With rev-vdW-DF2, we obtain for the loss of one H atom from adsorbed Rh(CH2CHCH2) to the Rh(100) surface, leaving Rh(CH2CHCH)* and H* a C-H distance in the transition state (breaking bond) of 1.62 Å, a magnitude of the transition state's imaginary frequency (rigid slab) of 776 cm-1, a net Bader charge on the adsorbate in the transition state of -0.09 e and a zero-point correction to the forward barrier of -0.11 eV.
With DFT (r2SCAN), we obtain for substitutional Be on the Ga site complexed with Li at an interstitial site in gallium nitride (most favourable atomic arrangement for each defect charge) (remark: not checked against measurements) a relaxation volume (charge 0) of -2.9 Å³, a slope of the formation energy with tensile biaxial strain in the (001) plane (charge 0) of 57 meV/%, a slope of the formation energy with tensile strain under uniaxial stress along [100] (charge 0, minimum over orientations) of 18 meV/% and a slope of the formation energy with tensile strain under uniaxial stress along [100] (charge 0, maximum over orientations) of 20 meV/%.
With ωB97M-V//ωB97X-D3(BJ), we obtain for gaseous CoCl2(thf) (name: dichloro(tetrahydrofuran)cobalt) a change in the cation's energy on relaxing from the neutral's geometry of -0.50 eV and a change in the anion's energy on relaxing from the neutral's geometry (the anion is in loosely held pieces) of -0.56 eV.
With LAK, we obtain for Nb on Hf's site in a stack of amorphous HfO2 between TiN(001) electrodes (2.1 Å from the electrode's outer plane at interface 1, at a site bonded to 1 N + 5 O, 8.6×10¹³ per cm²) (remark: one site in one model) a number of Bader electrons that the electrode gains from the defect of -0.32 and a Bader charge of the Nb atom of 2.19 e.